Within optB88-vdW//rev-vdW-DF2, CH3C(C)C_ads on ruthenium (0001) (remark: the same calculation in rev-vdW-DF2 missed its lab check) is found to have a formation energy (against CH4(g) and H2(g)) of 3.73 eV. Within rev-vdW-DF2, MoI on Mo(110) with 10.7 preadsorbed N atoms per nm² (simulation cell of 1.12 nm² in the surface plane) (remark: this method missed its lab check on clean surfaces; the layer rearranges into a lower form than its reference) is found to have a formation energy (against Mo(s), HI(g) and H2(g)) of -2.28 eV.